* clean Cu(111), surface Cu atom (bonded to 9 Cu, and to O of the adsorbate; 0.1 Å above the adsorbate-free surface's top heavy atom; one of 3 alike) beside adsorbed atomic O, coverage 1.14 × 10¹⁴ cm⁻²: PBEsol ΔSCF on r2SCAN+rVV10 geometries copper 2p3/2 electron binding energy below the Fermi level after calibration against a single experimental peak 932.43 eV, Cu 2p3/2 BE shift from the substrate signal -0.38 eV